Simulation summary

crystal  case  method  remark  slab VBM vs. vacuum [eV]  E_LUMO − E_vac of the slab [eV]
Si(100)-(2×1) passivated with one H per dimer atom, in which 1.7 H/nm² have been swapped for Cl  1.18 nm² cell  r2SCAN+rVV10  this method missed its lab check on level shifts  -5.59  -4.18